Simulation summary

- SiH3 adsorbed on OH-terminated amorphous SiO2 (4.1 OH nm⁻²), adsorbed as the whole molecule, 0.69 per square nanometre: r²SCAN+rVV10 (remark: one small patch, and a learned potential made the glass; the surface is metastable, as it has a lower form) energy cost of deforming the surface to its adsorbed geometry 0.01 eV, adsorbate deformation energy 0.01 eV, interaction term of the adsorption energy, with adsorbate and surface in their deformed geometries -0.36 eV, adsorption energy contribution from nonlocal vdW correlation -0.14 eV, ΔZPE of adsorption 0.04 eV, highest adsorbate harmonic frequency 2283 cm⁻¹
- NF3 on NH2/NH-covered amorphous Si3N4 (4.3 and 4.3 per nm², respectively), adsorbed as the whole molecule, 0.86 per square nanometre: r²SCAN+rVV10 (remark: one small patch, and a learned potential made the glass; the surface is metastable, as it has a lower form; at best metastable, as a reacted form is lower in r2SCAN+rVV10) energy cost of deforming the surface to its adsorbed geometry 0.01 eV, adsorbate deformation energy 0.00 eV, interaction term of the adsorption energy, with adsorbate and surface in their deformed geometries -0.31 eV, adsorption energy contribution from nonlocal vdW correlation -0.20 eV, ΔZPE of adsorption 0.01 eV, highest adsorbate harmonic frequency 1017 cm⁻¹
- HF adsorbed on hydroxylated α-Al2O3(0001), with 5.1 terminal OH and 5.1 bridging OH per nm², adsorbed as the whole molecule, 0.73 per square nanometre: r²SCAN+rVV10 (remark: at best metastable, as a reacted form is lower in r2SCAN+rVV10) energy cost of deforming the surface to its adsorbed geometry 0.18 eV, adsorbate deformation energy 0.18 eV, interaction term of the adsorption energy, with adsorbate and surface in their deformed geometries -1.28 eV, adsorption energy contribution from nonlocal vdW correlation -0.10 eV, ΔZPE of adsorption 0.07 eV, highest adsorbate harmonic frequency 2439 cm⁻¹
- SiH3(NEt2) adsorbed on amorphous HfO2 with 6.7 OH per nm², adsorbed as the whole molecule, 0.84 per square nanometre: r²SCAN+rVV10 (remark: one small patch, and a learned potential made the glass) energy cost of deforming the surface to its adsorbed geometry 0.28 eV, adsorbate deformation energy 0.23 eV, interaction term of the adsorption energy, with adsorbate and surface in their deformed geometries -1.64 eV, adsorption energy contribution from nonlocal vdW correlation -0.67 eV
- N2 on Si(100)-(2×1) with each dimer atom capped by a single H, adsorbed as the whole molecule, 0.85 per square nanometre: r²SCAN+rVV10 energy cost of deforming the surface to its adsorbed geometry 0.00 eV, adsorbate deformation energy 0.00 eV, interaction term of the adsorption energy, with adsorbate and surface in their deformed geometries -0.10 eV, adsorption energy contribution from nonlocal vdW correlation -0.09 eV, ΔZPE of adsorption 0.02 eV, highest adsorbate harmonic frequency 2423 cm⁻¹
- Ru(EtCp)2 adsorbed on bare Cu(111), adsorbed as the whole molecule, 0.67 per square nanometre: r²SCAN+rVV10 energy cost of deforming the surface to its adsorbed geometry 0.01 eV, adsorbate deformation energy 0.03 eV, interaction term of the adsorption energy, with adsorbate and surface in their deformed geometries -1.11 eV, adsorption energy contribution from nonlocal vdW correlation -0.71 eV
- HCHO adsorbate on a clean TiN(100) substrate, adsorbed as the whole molecule, 0.86 per square nanometre: r²SCAN+rVV10 energy cost of deforming the surface to its adsorbed geometry 1.26 eV, adsorbate deformation energy 2.40 eV, interaction term of the adsorption energy, with adsorbate and surface in their deformed geometries -5.33 eV, adsorption energy contribution from nonlocal vdW correlation -0.18 eV, ΔZPE of adsorption 0.06 eV, highest adsorbate harmonic frequency 2972 cm⁻¹
- GaCl3 on hydroxylated anatase TiO2(001) with 4.7 terminal OH per nm², adsorbed as the whole molecule, 0.78 per square nanometre: r²SCAN+rVV10 (remark: the real surface's reconstruction is left out) energy cost of deforming the surface to its adsorbed geometry 0.48 eV, adsorbate deformation energy 0.46 eV, interaction term of the adsorption energy, with adsorbate and surface in their deformed geometries -2.69 eV, adsorption energy contribution from nonlocal vdW correlation -0.28 eV, ΔZPE of adsorption 0.03 eV, highest adsorbate harmonic frequency 402 cm⁻¹
- Mo(CO)6 adsorbed on bare W(110), coverage 0.88 per nm², intact: r²SCAN+rVV10 (remark: at best metastable, as a reacted form is lower in r2SCAN+rVV10) energy cost of deforming the surface to its adsorbed geometry 0.77 eV, adsorbate deformation energy 6.33 eV, interaction term of the adsorption energy, with adsorbate and surface in their deformed geometries -12.25 eV, adsorption energy contribution from nonlocal vdW correlation -1.08 eV
- SiH3(NiPr2) adsorbed on a free monolayer of WSe2, coverage 0.66 per nm², intact: r²SCAN+rVV10 energy cost of deforming the surface to its adsorbed geometry 0.00 eV, adsorbate deformation energy 0.00 eV, interaction term of the adsorption energy, with adsorbate and surface in their deformed geometries -0.53 eV, adsorption energy contribution from nonlocal vdW correlation -0.42 eV
- Pt(MeCp)Me3 adsorbed on bare Co(0001), adsorbed as the whole molecule, 1.19 per square nanometre: r²SCAN+rVV10 (remark: at best metastable, as a reacted form is lower in r2SCAN+rVV10) energy cost of deforming the surface to its adsorbed geometry 0.10 eV, adsorbate deformation energy 0.60 eV, interaction term of the adsorption energy, with adsorbate and surface in their deformed geometries -1.82 eV, adsorption energy contribution from nonlocal vdW correlation -0.76 eV